| compound | space group | case | theory | remark | result |
|---|---|---|---|---|---|
| conversion of adsorbed O₃ to adsorbed O₂ plus adsorbed oxygen on Ir(111) covered beforehand by 1.9 hfac per nm² | - | 1.61 nm² cell, hfac: hexafluoroacetylacetonate | rev-vdW-DF2 | this method missed its lab check on clean surfaces' barriers; no saddle, as the path falls straight to the products; the top lies below the separated reactants or products | maximum energy along the proposed path relative to the separately adsorbed products 2.01 eV; highest energy on the proposed pathway, relative to the vapour-phase reactant -2.54 eV |
| hydroxylated α-Al2O3(0001), with 15.3 bridging OH per nm² | - | reaction O-WCl4* + H2O → O-WCl3(OH)* + HCl (co-reactant's ligand exchange; following O-H* + WCl5 → O-WCl4* + HCl; the grafted W is bonded to one O of the surface), 1.37 nm² cell | transition-state theory on r2SCAN+rVV10 | this method missed its lab check on barriers | log10 of the rate constant in s⁻¹ from the adsorbed state at 300 °C 5.1; log10 of the rate constant in s⁻¹ from the adsorbed state at 400 °C 6.1 |
| the aqueous conversion of [Ni(C3H4N2)2(OH)(H2O)3]⁺ (octahedral, triplet, ligand bound by 2 ring N, protonated at ring N ×2) to [Ni(C3H4N2)2(OH)(H2O)]⁺ (square planar, singlet, ligand bound by 2 ring N, protonated at ring N ×2) | - | balanced by liquid water; ligand, in any protonation state: imidazole | r2SCAN-D4/SMD//B3LYP-D4 with no outer waters | not checked against measurements | standard Gibbs free energy change at 25 °C 35.6 kJ/mol |
| a-As₂Se₃ | - | reaction Se-Se + HCl → Se-Cl + H-Se of one molecule with one Se-Se bond, single 2.36 Å Se–Se bond, a low-TS choice, attacked Se linked to 1 Se and 1 As, leaving Se linked to 1 Se and 1 As at an angle of 99° to the bond | r2SCAN+rVV10 | a learned potential made the glass | ΔZPE of the pre-reaction complex (vs. free molecule + bare glass) 0.03 eV; ZPVE contribution to the reaction energy ΔE_r (w.r.t. the gas-phase reactant and guest-free glass) 0.04 eV |
| monolayer ZrSe₂ supported by a polar CuBiP₂Se₆ monolayer | - | commensurate √3×√3 on 1×1 cells, rotated by 30°, strain applied to the polar layer, as its dipole turns from pointing away from ZrSe₂ to pointing at it | HSE06-D3(BJ) on r2SCAN+rVV10 geometries | not checked against measurements | variation of the out-of-plane electrostatic potential step Δφ (upper vacuum minus lower vacuum) 0.559 V |
| 4H-silicon carbide | - | Ga_Si–Fᵢ pair, 4H polytype, charge -1, spin 1/2, on the hexagonal site of Si, about C1 symmetry, nucleus: C with 4 Si at 1.88 to 1.89 Å, 2.81 Å from the atom with the most spin | r2SCAN on HSE06 geometries | this charge is never the stable one; in a test radical the isotropic part was over 25% off the all-electron value | ¹³C isotropic hyperfine parameter a_iso 25.1 MHz; dipolar ¹³C hyperfine coupling constant T (A∥ = a_iso + 2T) 5.90 MHz |
| wurtzite GaN | P63mc | Cd on Ga's site next to Cd on Ga's site, charge -1, spin 1/2, about Cs symmetry, nucleus: Ga with 4 N at 1.92 to 1.96 Å, 4.59 Å from the atom with the most spin, mean of 2 alike | HSE06 | - | ⁶⁹Ga quadrupole coupling constant -8.49 MHz; asymmetry parameter η 0.30; atomic spin population (Voronoi partitioning) 0.000 electrons; s-orbital spin population in the atom's PAW sphere -0.001 electrons; N_d↑ − N_d↓ in the atom's PAW sphere 0.002 electrons |
| rocksalt magnesium oxide | - | Os_Mg center, charge +1, spin 1/2, about D4h symmetry, nucleus: Mg with 6 O at 2.07 to 2.13 Å, 3.02 Å from the atom with the most spin, mean of 4 alike | PBEsol on HSE06 geometries | the isotropic part lacks core polarization | isotropic HFCC of magnesium-25 -2.33 MHz; ²⁵Mg axial hyperfine parameter b (A∥ = a + 2b) -0.22 MHz |